DFT results

When the second saddle point along the reaction path for W–O bond rupture by HCl in water-solvated WO2(OH)-OWO2OH (cluster model for WO3) (3 further explicit waters, etchant at 1 mol/L, its parts already together, a path on which the metal first binds the new group; at this point: W-O breaks) is calculated with B3LYP-D4/C-PCM, the W-O bond distance (bond to the leaving group) is 3.305 angstrom and the imaginary frequency (absolute value) is 34 cm^-1.
We ran ωB97X-D3(BJ) on the gas-phase formation of WO(CH3CH2O)Cl3 and HCl from WOCl4 and CH3CH2OH by protonolysis and found that its length of the new tungsten–oxygen bond in the first reaction product is 1.83 angstrom, its Mayer bond index for the W-O bond formed in the first product is 1.21, its Hirshfeld charge q(W) in the first product is 0.72 e, its d(H–Cl) of the new bond in the second product is 1.28 angstrom and its MBO of the newly formed H–Cl bond in product 2 is 0.99.